Computed values

Ga2SnGeSb2Te8 (space group Pm) | vdW-DF2 | density of states within about 0.4 eV of the Fermi level: 0.309 states/eV per atom
Hg$_3$Zn$_3$SSe$_5$ (space group P3m1, #156), constrained to the Hg$_3$Cd$_3$SSe$_5$ lattice | AM05 | calculated band gap: 0.00 eV
ScHfPt4Si2 (space group Amm2) | SevenNet-0 (machine-learned potential) (remark: without LO-TO splitting) | top optical phonon: 356 cm⁻¹
La$_2$GaAl$_2$Sn (space group P$\bar{6}$m2, #187) | HSEsol | density of states within about 0.2 eV of the Fermi level: 0.342 states/eV per atom
CTe2 (space group P42/mnm) | HSE06+D3 | volume: 40.3 Å³ per atom
RnF3 (space group P21/c) | rVV10 | lowest optical phonon at the zone centre (negative if imaginary): 31.36 cm⁻¹
Sc$_2$FeAl$_4$Ga$_2$ (space group I4/mmm, #139) | HSEsol | calculated band gap: 0.00 eV
BaSn (space group R-3m) | HSE (remark: doubtful) | density of states within about 0.2 eV of the Fermi level: 0.510 states/eV per atom | mean Fermi velocity: 7.689 10⁵ m/s
1T-TaS$_2$ | rVV10 | density of states within about 0.2 eV of the Fermi level: 0.543 states/eV per atom | mean Fermi velocity: 4.956 10⁵ m/s
CoS (space group P6$_3$/mmc, #194) | r²SCAN | density: 5.169 g/cm³ | mean distance to the nearest neighbour: 2.111 Å | lattice constant a: 3.530 Å | lattice constant c: 16.25 Å | mean distance from the Co site to its first shell of neighbours: 2.127 Å [experiment: CoS (amorphous): density = 5.45 g/cm³]
Nb$_6$AlAu (space group Pm$\bar{3}$, #200) | PBEsol+DMFT | largest lasting moment of a d shell in the paramagnet: 0.212 μB | largest instantaneous moment of a d shell: 1.753 μB | mass enhancement of the quasiparticles: 1.164
PbGe2Br6 (space group C2/m) | r²SCAN (remark: doubtful: the cells may differ in a second way, such as a distortion that only some of them made, so their differences needn't come from the stated change) | hole mass (harmonic mean over directions): 4.712 m_e
Fe$_3$Ni (space group Cmmm, #65) | WC | net moment: 1.84 μB per atom
NiCu$_3$Al (space group I4mm, #107) | GGA-PBEsol (remark: doubtful: the cell is unstable against strain in DFT) | elastic constant C11: 151.0 GPa | elastic constant C12: 190.0 GPa | elastic constant C13: 143.4 GPa | elastic constant C33: 213.0 GPa | elastic constant C44: 112.4 GPa
C$_{10}$H$_8$Br$_2$F$_2$N$_2$Pt (space group P$\bar{1}$, #2), at 0.5 gigapascals | DFT-LDA (remark: doubtful) | hole mass (harmonic mean over directions): 3.903 m_e
Ba$_2$DyBiO$_6$ (space group Fm$\bar{3}$m, #225), at 8 gigapascals | GGA-PBEsol | net moment: 0.50 μB per atom